First-principles data

## CsRbAuP (010) surface (space group Ama2), 11.4 Å film
DFT-HSE06 results
work function: 2.1 eV

## Y6Rh5Ga (001) surface (space group Immm), 7.2 Å film
DFT-r2SCAN results
work function: 3.5 eV

## CrRu3 (0001) surface (space group P63/mmc), 4.2 Å film
LDA+SOC results
work function: 5.2 eV

## RhCo3 (110) surface (space group P4/mmm), 7.2 Å film
DFT-r2SCAN results
work function: 4.5 eV

## TiPd2In (110) surface (space group Fm-3m), 11.2 Å film
HISS+SOC results
work function: 4.3 eV

## TiTa2NbC4 (110) surface (space group P4mm), 11.0 Å film
BEEF-vdW results
work function: 3.8 eV

## UWC2 (001) surface (space group Pnma), 11.0 Å film
DFT-PBEsol results
work function: 4.9 eV

## Ba3Sr3Ca (0001) surface (space group P63/m), 13.7 Å film
DFT-PBEsol results
work function: 2.6 eV

## Mg3Ir2CuIn3 (10-10) surface (space group P-62m), 6.6 Å film
DFT-HSE06 results
remark: doubtful
work function: 4.1 eV

## Ba5AgZn4 (101) surface (space group P4/mmm), 11.8 Å film
r²SCAN+SOC results
work function: 2.7 eV

## Fe3CoPt4 (space group P4/mmm), (110) surface, 5.7 Å film
HISS results
remark: doubtful: the cells may be in different spin or electronic states, so their differences needn't come from the stated change
work function: 4.8 eV

## Ca2Ag (101) surface (space group I4/mcm), 12.2 Å film
HSEsol+SOC results
work function: 2.9 eV

## Sc4SnBiN2 (11-20) surface (space group P-6m2), 8.3 Å film
DFT-r2SCAN results
work function: 3.5 eV

## MnNi5, slab cut parallel to the (10-10) plane, about 7 Å thick ({11-20} on the underlying hexagonal axes), with Pd for the outermost Ni
HISS results
remark: doubtful
work function: 4.4 eV

## PtSbTe (001) surface (space group P213), 13.1 Å film
rMS-RPBEl results
work function: 4.5 eV

## Nb2WRuO8 (010) surface (space group Cmmm), 10.3 Å film
DFT-r2SCAN results
work function: 4.0 eV

## Ti3W4 (0001) surface (space group R-3m), 6.3 Å film
DFT (LDA) results
work function: 4.6 eV

## Ta2Co3Sn (10-10) surface (space group P63/mmc), 8.6 Å film
DFT-PBEsol results
work function: 4.5 eV

## BaPdCuGa2 (110) surface (space group P4/nmm), 10.9 Å film
r²SCAN+SOC results
work function: 3.2 eV

## Cu2FeSnS4 (space group I-42m), (100) surface, 5.4 Å film
DFT-PBEsol results
remark: not the ground state
work function: 5.2 eV

## HfRhSi (001) surface (space group Pnma), 11.1 Å film
DFT-r2SCAN results
work function: 3.7 eV

## LaNi4Si2 (space group I4/mcm), (101) surface, 12.8 Å film
HSEsol results
work function: 3.5 eV

## RbAgInCl6 (100) surface (space group C2), 6.9 Å film
DFT-PBEsol results
work function: 6.6 eV

## MnPt5 (space group Cmmm), (100) surface, 7.7 Å film
DFT-r2SCAN results
work function: 5.2 eV